bare anatase TiO2(101), ordered monolayer of the carboxylic acid C12H24O2 (R-COOH → RCOO* + H*, R = undecyl, H* on a surface anion), 3.45 molecules per nm², 2 per cell; optB88-vdW on rev-vdW-DF2 geometries (remark: this kind of calculation missed its lab check; such changes were mostly too negative); change in work function on coating (the step in the vacuum level, with no band bending): -1.05 eV
clean Pt(111), inhibitor layer of butanal (bound by butanal → C4H7O* + ½ H2), A = 1.67 nm² per cell; optB88-vdW//r²SCAN+rVV10 (remark: r2SCAN+rVV10 missed its lab check on layers' densities and losses); reaction energy per added molecule (from 4.2 to 4.8 per nm²): -0.89 eV; reaction energy per added molecule (from 4.8 to 5.4 per nm²): -0.49 eV; reaction energy per added molecule (from 5.4 to 6 per nm²): 0.11 eV
wurtzite aluminum nitride (space group P6₃mc), substitutional bismuth on the aluminum site, charge state 0, defect concentration 1×10²⁰ cm⁻³, orientational average; HSE06 (partly with r²SCAN force constants) + T-matrix and Boltzmann transport (remark: the same calculation in r2SCAN missed its lab check); reduction of the lattice thermal conductivity at 300 K: 72 %; added thermal resistivity at 300 K: 7.6 m K/kW
gas-phase dissociative electron attachment e⁻ + pyrazole → C3H3N2⁻ (SMILES C1=C[N]N=C1) + H; PBE0-D3(BJ)//ωB97X-D3(BJ) (remark: not checked against measurements); thermochemical threshold energy at 0 K: 1.77 eV
orthorhombic YPdGa₂ (space group Cmcm), after r2SCAN structural relaxation, unit cell with a < c < b; PBEsol + Boltzmann transport with a constant mean free path (remark: not checked against measurements); transverse orbital magnetoresistance Δρ/ρ (averaged over three axes, with field times mean free path at 100 T nm): 0.86 %; transverse orbital magnetoresistance Δρ/ρ (averaged over three axes, with field times mean free path at 1000 T nm): 27 %; longitudinal orbital magnetoresistance Δρ/ρ (averaged over three axes, with field times mean free path at 100 T nm): 0.34 %; longitudinal orbital magnetoresistance Δρ/ρ (averaged over three axes, with field times mean free path at 1000 T nm): 10 %
asymmetric 35.4° grain boundary (1 -4 1)/(-11 -4 5) (Σ27) in fcc Al; r²SCAN (remark: not checked against measurements); grain boundary energy: 0.7 J/m²
interstitial H near the interface of amorphous SiO2 on amorphous InGaZnO4, 0.6 Å into the amorphous SiO2 from interface 2, bonded to 1 O at charge +1, bonded to 1 In + 1 Zn at charge -1, Fermi level at the VBM of amorphous InGaZnO4, against H2 molecules; HSE (remark: one site in one model; not checked against measurements); formation energy (charge +1): -3.08 eV
cubic boron nitride (space group F4̄3m), substitutional carbon on the boron site, ground-state structure at each charge state q; DD-r²SCAN (remark: not checked against measurements); transition level above valence band (+1/-1): 5.64 eV; pressure coefficient of the transition level's height above the valence band (+1/-1): 15 meV/GPa; pressure coefficient of the transition level's depth below the conduction band (+1/-1): -11 meV/GPa
gas-phase dissociative ionization e⁻ + SiH(vinyl) → Si(vinyl)⁺ + H + 2 e⁻; ωB97M-V//ωB97X-D3(BJ) (remark: not checked against measurements); thermochemical threshold energy at 0 K: 9.82 eV
fragmentation of adsorbed CH₃OH into CH₃ and OH adspecies on Si-terminated CoSi₂(111); rev-vdW-DF2 (remark: not checked against measurements); reaction energy (each species adsorbed separately): -1.20 eV
isolated neutral V–Pd atom pair, lowest state identified, negative values mean the palladium end is negative; scalar-relativistic r²SCAN; dipole moment (1.2 Å apart): -0.36 D; dipole moment (1.3 Å apart): -0.73 D; dipole moment (1.4 Å apart): -0.98 D; dipole moment (1.5 Å apart): -1.24 D; dipole moment (1.6 Å apart): -1.60 D; dipole moment (1.8 Å apart): -1.47 D
the reactant complex of the gas-phase reaction Mo(MeCp)(CO)(NO) + B(OH)(OSiH3)2 → MoH(OB(OSiH3)2)(MeCp)(CO)(NO), singlet; second reactant: a molecular model of boron's hydroxyl; surface modeled: silica; ωB97X-D3(BJ); H-O distance (bond that the reaction breaks): 0.96 Å; H-O Mayer bond order (bond that the reaction breaks): 0.90; Mo-H distance (bond that the reaction forms): 5.06 Å; Mo-H Mayer bond order (bond that the reaction forms): 0.00; Mo-O distance (bond that the reaction forms): 4.20 Å; Mo-O Mayer bond order (bond that the reaction forms): 0.00